First-principles data

| formula | symmetry | method | states at the Fermi level [per eV per atom] |
|---|---|---|---|
| Sr2MnPtO6 | I4/m | r2SCAN+U | 0.29 |
| SnZrPo | P4/nmm, No. 129 | r2SCAN+rVV10 | 0.18 |
| YSr4S5 | I4/m, No. 87 | r2SCAN+rVV10 | 0.24 |
| InHg4Br | P-1, No. 2 | DFT-r2SCAN | 0.11 |
| Ni2CoLa | R-3m, No. 166 | DFT-r2SCAN | 0.63 |
| Cs2Tl2Sb | C2/c | r2SCAN+rVV10 | 0.067 |
| SnGa2Mg2 | P4/mbm, No. 127 | DFT-r2SCAN | 0.35 |
| CuTi6Sb2 | P-62m, No. 189 | DFT-r2SCAN | 0.75 |
| Ni4Fe2Y3 | C2/m, No. 12 | DFT-r2SCAN | 0.66 |
| Ga8Cu3V2 | I-43d, No. 220 | DFT-r2SCAN | 0.22 |
| NbW3Mo4 | Pmmm | DFT-r2SCAN | 0.46 |
| Zr4SiTe2 | I4/mcm, No. 140 | DFT-r2SCAN | 0.61 |
| VZrAs | P21/m, No. 11 | DFT-r2SCAN | 0.23 |
| Ti6Al2O | P-3m1 | DFT-r2SCAN | 0.68 |
| Y2Ru | I4/mcm | DFT-r2SCAN | 0.62 |
| Y2Pt3GeSi4 | P-4m2 | DFT-r2SCAN | 0.28 |